First-principles data

| crystal | space group | method | electronic DOS at the Fermi energy [per eV per atom] |
|---|---|---|---|
| BaRhPtBi2 | P2_1/m, #11 | r²SCAN+rVV10 | 0.56 |
| ScPdAgAl | F-43m, #216 | r²SCAN | 0.50 |
| PdPtGe2 | Pmn2_1, #31 | r²SCAN | 0.26 |
| Zr8Sn2Sb | C2/m | r²SCAN | 0.90 |
| ZrNi4Ga2Al | R-3m, #166 | r²SCAN | 0.60 |
| Y3ScSb2 | Immm, #71 | r²SCAN+rVV10 | 0.89 |
| BaCoAm2S5 | I4/mcm | r²SCAN | 0.76 |
| Y2Fe3Si5 | P4/mnc, #128 | r²SCAN | 0.26 |
| NaPd4As3 | Imm2, #44 | r²SCAN | 0.44 |
| LaMg2In3 | P6_3/mmc, #194 | r²SCAN | 0.49 |
| Zr4CuGe | P4/mcc | r²SCAN | 1.09 |
| Ti4Ta3 | P2_1/m, #11 | r²SCAN | 1.17 |
| Mg5CuAg6 | Immm, #71 | r²SCAN | 0.28 |
| NiPd5Pt6 | Immm, #71 | r²SCAN | 1.27 |
| Ba2Au2Bi3 | C2/m, #12 | r²SCAN+rVV10 | 0.31 |
| Y2Ru2Zn15 | R-3m, #166 | r²SCAN | 0.26 |
| Mg3Au4Ga2 | C2/m, #12 | r²SCAN | 0.27 |
| PdRhTe | P2_1/m, #11 | r²SCAN | 0.61 |
| Sc4Pt2Sn | P6_3/mmc, #194 | r²SCAN | 0.39 |
| Y2Cr2C3 | C2/m, #12 | r²SCAN | 0.38 |
| HfZrV2As2 | I4mm, #107 | r²SCAN | 0.50 |
| Ba2Cu6As5 | I4/mmm, #139 | r²SCAN | 0.43 |
| YSc3Te2 | C2/m, #12 | r²SCAN+rVV10 | 0.43 |
| Pr2Co5B2 | Cmcm, #63 | r²SCAN | 0.46 |